Computed values

We ran DFT-HSE06 on a vanadium substitutional on Si paired with a missing C atom in 4H-SiC (4H polytype, charge +2, spin 1/2, on the hexagonal site of C and the quasi-cubic site of Si, about Cs symmetry, nucleus: Si with 4 C at 1.87 to 1.89 Å, 3.11 Å from the atom with the most spin, mean of 2 alike) (remark: the isotropic part lacks core polarization) and found that its principal ²⁹Si hyperfine value (smallest in size) is -17.3 MHz, its principal ²⁹Si hyperfine value (middle in size) is -18.0 MHz and its principal ²⁹Si hyperfine value (largest in size) is -21.8 MHz.
When a B substitutional on Si paired with antisite Si on the N sublattice (B_Si–Si_N) in beta-Si3N4 (charge +1, spin 1/2, on the N site with 3 Si at a mean 1.73 Å, about C1 symmetry, nucleus: Si with 3 N at 1.70 to 1.73 Å and 1 Si at 2.21 Å, 2.21 Å from the atom with the most spin) is calculated with DFT-HSE06 (remark: the isotropic part lacks core polarization), the principal ²⁹Si hyperfine value (smallest in size) is -22.6 MHz, the principal ²⁹Si hyperfine value (middle in size) is -22.8 MHz and the principal ²⁹Si hyperfine value (largest in size) is -33.5 MHz.